DFT results

* CaCoP (space group Pnma): DFT (r2SCAN) magnetic moment 0.00 μB per atom
* HfNi₄Si₂ (space group P4₂/mnm): DFT (r2SCAN) magnetic moment 0.00 μB per atom
* Ag₂CsTe₂ (space group Pnma): DFT (r2SCAN) magnetic moment 0.00 μB per atom
* GeLaNi (space group I4₁md): DFT (r2SCAN) magnetic moment 0.00 μB per atom
* AlLiO₂ (space group P4₁2₁2): DFT (r2SCAN) magnetic moment 0.00 μB per atom
* Br₇Cs₆ (space group P2/m): r2SCAN+rVV10 magnetic moment 0.00 μB per atom
* Ba₂Mg₄Mn₂Pd₄Rh₃ (space group Cm): r2SCAN+rVV10 magnetic moment 0.00 μB per atom
* AlSc₃Se₂Te₄ (space group I4₁/amd): r2SCAN+rVV10 magnetic moment 0.00 μB per atom